Computed values

Within HSE06, RhP (space group Pnma) is found to have a calculated energy gap of 0.0 eV. Experimentally, RhP (phase not stated) has a band gap of 0 eV (a metal, no gap).